r2SCAN+rVV10 predicts that a gain peak (mostly the O-H stretch of hydrogen-bonded OH bonded to two Hf) in the infrared difference spectrum (after less before, reacting groups only, field normal to the surface, 20 cm-1 line width) of the step O-H* + ZrCl4 → O-ZrCl3* + HCl on hydroxylated m-HfO₂(-111) with 2.3 terminal and 2.3 bridging OH groups per nm² (cell area 1.3 nm²) (remark: not checked against measurements; the product may have lower forms) has an IR intensity gain per cell, expressed as a single line of equal peak height of 27 km/mol. r2SCAN+rVV10 gives a gain peak (mostly the O-H stretch of weakly hydrogen-bonded OH bonded to Si; the lower in wavenumber of 2 such) in the infrared difference spectrum (after less before, reacting groups only, field normal to the surface, 20 cm-1 line width) of the step O-H* + HfI4 → O-HfI3* + HI on α-cristobalite SiO₂(101) with a single-silanol density of 4.9 nm⁻² (cell area 1.6 nm²) (remark: not checked against measurements; the product may have lower forms) an IR intensity gain per cell, expressed as a single line of equal peak height of 120 km/mol. r2SCAN+rVV10 predicts that a gain peak (mostly the antisymmetric B-H stretch of BH3 bonded to Si) in the infrared difference spectrum (after less before, reacting groups only, field normal to the surface, 20 cm-1 line width) of the step B2H6(g) → BH3* + BH3(g) (at two neighbouring top atoms (bare Si and bare Si)) on otherwise H-terminated Si(111) (cell area 1.2 nm²) (remark: not checked against measurements; the product may have lower forms) has an IR intensity gain per cell, expressed as a single line of equal peak height of 2.7 km/mol. r2SCAN+rVV10 predicts that a gain peak (mostly the O-H stretch of weakly hydrogen-bonded OH bonded to two Al; the 3rd highest in wavenumber of 3 such) in the infrared difference spectrum (after less before, reacting groups only, field normal to the surface, 20 cm-1 line width) of the step Ru(dmbd)(CO)3 → Ru(dmbd)(CO)2* + CO (dmbd = 2,3-dimethylbutadiene) on α-Al₂O₃(0001) (hydroxylated, bridging OH: 15.3 nm⁻²) (cell area 1.4 nm²) (remark: not checked against measurements; the product may have lower forms) has an IR intensity gain per cell, expressed as a single line of equal peak height of 150 km/mol. r2SCAN+rVV10 predicts that a gain peak (mostly the rock of CH3 bonded to N; the higher in wavenumber of 2 such) in the infrared difference spectrum (after less before, reacting groups only, field normal to the surface, 20 cm-1 line width) of the step O-H* + Hf(NMe2)4 → O-Hf(NMe2)3* + HNMe2 on AlN(10-10) slab with a single H adsorbed on every top-layer N and a single OH on every top-layer Al (cell area 0.9 nm²) (remark: not checked against measurements; noisy force constants; the product may have lower forms) has an IR intensity gain per cell, expressed as a single line of equal peak height of 13 km/mol. r2SCAN+rVV10 predicts that a gain peak (mostly the symmetric C-H stretch of CH3 bonded to N; the lower in wavenumber of 2 such) in the infrared difference spectrum (after less before, reacting groups only, field normal to the surface, 20 cm-1 line width) of the step Hf(NEtMe)4 → Hf(NEtMe)3* + NEtMe* on unpassivated Ge(100) reconstructed into asymmetric dimers with p(2×2) periodicity (cell area 1.3 nm²) (remark: not checked against measurements; the product may have lower forms) has an IR intensity gain per cell, expressed as a single line of equal peak height of 69 km/mol. r2SCAN+rVV10 predicts that a gain peak (mostly the symmetric C-H stretch of CH3 bonded to Si) in the infrared difference spectrum (after less before, reacting groups only, field normal to the surface, 20 cm-1 line width) of the step Si-H* + SiMe3(NMe2) → Si-SiMe3* + HNMe2 on Si0.5Ge0.5(100)-(2×1), with one H on each dimer atom (1.2 nm² cell) (remark: not checked against measurements; one random arrangement of the alloy; the product may have lower forms) has an IR intensity gain per cell, expressed as a single line of equal peak height of 6.3 km/mol. r2SCAN+rVV10 gives a gain peak (mostly the N-H stretch of hydrogen-bonded NH bonded to two B and Si) in the infrared difference spectrum (after less before, reacting groups only, field normal to the surface, 20 cm-1 line width) of the step N-H* + B2H6 → N-B2H5* + H2 on β-Si₃N₄(0001) surface terminated with 6.0 NH₂ and 6.0 NH per nm² (cell area 1.5 nm²) (remark: not checked against measurements; the product may have lower forms) an IR intensity gain per cell, expressed as a single line of equal peak height of 75 km/mol.